Simulation summary

| Compound | Symmetry | System | Functional | Remark | Highest zone-center phonon [cm-1] |
|---|---|---|---|---|---|
| V5Mo | P4/mmm | - | PET-MAD-S 1.6 (machine-learned potential) | without LO-TO splitting | 260 |
| PtNO2F6 | Cmmm | at 3 gigapascals | r2SCAN+D3(BJ) | without LO-TO splitting | 2453 |